DFT results

orthorhombic Al$_{2}$GaP$_{2}$N (Imm2) | GGA-PBEsol | bulk modulus K 107 GPa